Calculated properties

According to r2SCAN, the (110) surface of Fe3 Sb8 Zn1 in P2/m has a work function of 4.66 eV.